Computed values

Task: estimate the HSE06 result for Al2TiZr [P4mm].
Answer: DOS near EF (about ±0.2 eV) 0.626 states/eV per atom and average Fermi velocity 3.965 10⁵ m/s

Task: estimate the r2SCAN result for Au2Sc3Sn3 [P-62m] (on the lattice of Sc3Ir2Sn3).
Answer: DOS near EF (about ±0.2 eV) 0.491 states/eV per atom

Q: What does r2SCAN give for Ni2PdSn4 [R-3m] (at 4 GPa)?
A: The DOS near EF (about ±0.2 eV) is 0.313 states/eV per atom.

Task: estimate the optPBE-vdW result for Pt4NbW3 [I4/mmm] (remark: doubtful).
Answer: DOS near EF (about ±0.2 eV) 0.740 states/eV per atom

Q: What does TPSS give for Nb3Mo2Ru [P4/mmm] (on the lattice of V3Mo2Ru)?
A: The DOS near EF (about ±0.2 eV) is 0.597 states/eV per atom.

Task: estimate the r2SCAN result for GaIn3P2Sb2 [C2/m].
Answer: DOS near EF (about ±0.2 eV) 0.397 states/eV per atom

Q: What does LDA give for CsCl-type LiPd?
A: The DOS near EF (about ±0.2 eV) is 0.351 states/eV per atom, the average Fermi velocity is 7.542 10⁵ m/s, the direction-averaged Drude plasma frequency is 7.401 eV and the direction-averaged resistivity scaling figure of merit (ρ0λ) is 8.397 10⁻¹⁶ Ω m².

Task: estimate the vdW-DF3-opt1 result for AuPtW [P4/nmm].
Answer: DOS near EF (about ±0.2 eV) 0.435 states/eV per atom